Computed values

- ordered Mg0.5Zn0.5Au in P4/mmm: r²SCAN formation energy -0.4 eV/atom
- Ba2Al2Sb3 in C2/m, 121Sb Mössbauer spectroscopy: r2SCAN+rVV10 mean isomer shift against InSb 0.61 mm/s
- LaNbSi3 in P63/mmc: r²SCAN mean Bader basin volume (La) 20.7 Å³, mean Bader basin volume (Nb) 15.9 Å³, mean Bader basin volume (Si) 20.4 Å³
- Hf2IrPd in C2/m: r²SCAN states at the Fermi level per eV per atom of its element (Hf 5d) 0.76, states at the Fermi level per eV per atom of its element (Ir 5d) 0.40, states at the Fermi level per eV per atom of its element (Pd 4d) 0.13